We ran r2SCAN+rVV10 on the reaction Si-H* + MoO2Cl2 → Si-Cl* + MoHO2Cl on Si0.5Ge0.5(100)-(2×1), with one H on each dimer atom (1.22 nm² cell) (remark: this method missed its lab check on barriers; one random arrangement of the alloy) and found that its activation barrier from the adsorbed state is 0.94 eV and its transition-state level, with the zero of energy at the separated reactants is 0.48 eV. We ran transition-state theory on optB88-vdW//r2SCAN+rVV10 on the reaction Mo(CO)6 → Mo(CO)5* + CO* at a full inhibitor layer of HCOOH (bound by HCOOH → CHO2* + ½ H2; 7.2 per nm²), less one molecule per cell, on clean molybdenum (110) surface (10 Pa gas pressure, 1.54 nm² cell) (remark: not checked against measurements; from a constrained structure, not a true saddle; the inhibitors move aside, over an unknown barrier; the top may be a constrained point on the way into the layer; with estimated vibrations) and found that its common logarithm of the net per-site reaction rate in s⁻¹ at 150 °C, competition from other reactions ignored is -15.3, its common logarithm of the net per-site reaction rate in s⁻¹ at 250 °C, competition from other reactions ignored is -13.1 and its common logarithm of the net per-site reaction rate in s⁻¹ at 350 °C, competition from other reactions ignored is -11.6. When the reaction Mo(CO)6 → Mo(CO)5* + CO* at a full inhibitor layer of aniline (bound by aniline → C6H6N* + ½ H2; 2.7 per nm²) on bare W(110) (1.48 nm² cell) is calculated with optB88-vdW//r2SCAN+rVV10 (remark: not checked against measurements), the reaction energy to the adsorbed products, relative to the separated reactants is -1.83 eV. When the reaction [C3H3N2]H* + Hf(NMe2)4 → [C3H3N2]Hf(NMe2)3* + HNMe2 (Hf(NMe2)4 = tetrakis(dimethylamido)hafnium) at a full inhibitor layer of imidazole (bound by imidazole + OH* → C3H3N2* + H2O; 3.3 per nm²), less one molecule per cell, on amorphous HfO2 with 6.7 OH per 100 Å² of surface (10 Pa gas pressure, 1.19 nm² cell) is calculated with transition-state theory on r2SCAN+rVV10 (remark: not checked against measurements; an unconfirmed saddle; one patch of a glass that a learned potential made; other bonds change too; with estimated vibrations), the log10 of the pre-exponential factor for the reaction from the adsorbed state in s⁻¹ at 250 °C is 10.7, the lg(k/s⁻¹) for the reaction starting from the adsorbed state, 250 °C is 11.0, the log10(k_rev/s⁻¹) at 250 °C is 8.1 and the log10 of the reactive sticking coefficient at 250 °C is 0.0. When the reaction O-H* + Mn(iPr-amd)2 → O-Mn(iPr-amd)* + HiPr-amd (Mn(iPr-amd)2 = bis(N,N'-diisopropylacetamidinato)manganese) at a full inhibitor layer of (dimethylamino)trimethylsilane (bound by SiMe3(NMe2) + H* → SiC3H9* + C2H7N; 0.7 per nm²) on methyl-functionalized amorphous SiO2 (model of SiOCH) with 2.8 Si-CH3/nm² and 1.4 OH/nm² (supercell area of 1.45 nm²) is calculated with rev-vdW-DF2//r2SCAN+rVV10 (remark: not checked against measurements; one patch of a glass that a learned potential made; the slab may have a lower form), the reaction energy to the adsorbed products, relative to the separated reactants is -1.31 eV and the reaction energy including product desorption, relative to the separated reactants is 0.26 eV. We ran rev-vdW-DF2//r2SCAN+rVV10 on tricarbonyl(1,3-cyclohexadiene)ruthenium adsorbed on a full inhibitor layer of 3-hexyne (bound by hexyne → C6H9* + ½ H2; 2.8 per nm²) on clean TiN(100) (supercell area of 1.78 nm²) (remark: not checked against measurements) and found that its energy of molecular adsorption, with negative values meaning bound is -0.36 eV. When the reaction PC4H11O3* + PC4H10O3* → P2C8H19O5* + H2O* at a full inhibitor layer of butylphosphonic acid (bound by BuPO3H2 → PC4H10O3* + ½ H2; 5.7 per nm²) on bare Ru(0001) (1.57 nm² cell) is calculated with transition-state theory on r2SCAN+rVV10 (remark: this method missed its lab check on layers' densities and losses; a lower path may exist; faster ways of decomposing weren't searched; other bonds change too; the product can fall back, so it assumes a further step that takes 1 s; the products may lie far above their lowest places; with estimated vibrations), the common logarithm of the net per-site reaction rate in s⁻¹ at 150 °C, competition from other reactions ignored is -9.8, the common logarithm of the net per-site reaction rate in s⁻¹ at 250 °C, competition from other reactions ignored is -7.9, the common logarithm of the net per-site reaction rate in s⁻¹ at 350 °C, competition from other reactions ignored is -6.7 and the common logarithm of the net per-site reaction rate in s⁻¹ at 450 °C, competition from other reactions ignored is -5.8. We ran HSE06-D3(BJ)//r2SCAN+rVV10 on tetrakis(dimethylamido)hafnium adsorbed on a full inhibitor layer of 3-hexyne (bound by hexyne + H* → C6H11*; 2.8 per nm²) on wurtzite CoO(0001) with 5.7 bridging OH per nm² (a model of cobalt's native oxide) (1.40 nm² cell) (remark: not checked against measurements) and found that its energy of molecular adsorption, with negative values meaning bound is -0.60 eV. We ran transition-state theory on rev-vdW-DF2//r2SCAN+rVV10 on the reaction Ru(C6H6)(chd) → C12H13Ru* + H* (by C-H scission, on the surface's metal atoms; Ru(C6H6)(chd) = (benzene)(1,3-cyclohexadiene)ruthenium) on bare cubic-phase TaN(100) with a distortion (10 Pa gas pressure, 1.54 nm² cell) (remark: this method missed its lab check on sticking probabilities; a higher saddle may lie on the way; a lower path may exist; a structure isn't fully relaxed; its electronic state is in doubt; the ideal slab's distortion is peculiar to this cell) and found that its log10(k_rev/s⁻¹) at 250 °C is 7.2 and its log10 of the reactive sticking coefficient at 250 °C is 0.0. We ran transition-state theory on HSE06-D3(BJ)//r2SCAN+rVV10 on the reaction O-H* + Ru(EtCp)(dmpd) → O-Ru(dmpd)* + EtCpH (Ru(EtCp)(dmpd) = (2,4-dimethylpentadienyl)(ethylcyclopentadienyl)ruthenium) on amorphous Al2O3 with 7.2 OH per nm² (1.11 nm² cell, gas at 10 Pa) (remark: r2SCAN+rVV10 missed its lab check on sticking probabilities; crowded by its periodic images; one patch of a glass that a learned potential made; the slab has a lower form) and found that its common logarithm of the net per-site reaction rate in s⁻¹ at 150 °C, competition from other reactions ignored is -14.9, its common logarithm of the net per-site reaction rate in s⁻¹ at 250 °C, competition from other reactions ignored is -10.6, its common logarithm of the net per-site reaction rate in s⁻¹ at 350 °C, competition from other reactions ignored is -8.2 and its common logarithm of the net per-site reaction rate in s⁻¹ at 450 °C, competition from other reactions ignored is -6.6. When the reaction MoO2Cl2 → MoO2Cl* + Cl* on hydroxylated hexagonal La2O3(0001), with 10.0 OH per nm² (1.20 nm² cell) is calculated with r2SCAN+rVV10 (remark: not checked against measurements; other bonds change too; the product is barely a minimum; the slab has a lower form; the surface has many forms, and lower ones may exist), the reaction energy to the adsorbed products, relative to the separated reactants is -3.08 eV. When the reaction O-H* + Mo(PhEt)2 → O-Mo(PhEt)(PhEt·H)* (Mo(PhEt)2 = bis(ethylbenzene)molybdenum) on amorphous MoO3 with 4.1 OH per nm² (a model of molybdenum's native oxide) (1.46 nm² cell, gas at 10 Pa) is calculated with transition-state theory on rev-vdW-DF2//r2SCAN+rVV10 (remark: this method missed its lab check on sticking probabilities; a higher saddle may lie on the way; a lower path may exist; one patch of a glass that a learned potential made; other bonds change too; with estimated vibrations), the lg(k/s⁻¹) for the reaction starting from the adsorbed state, 250 °C is -3.1.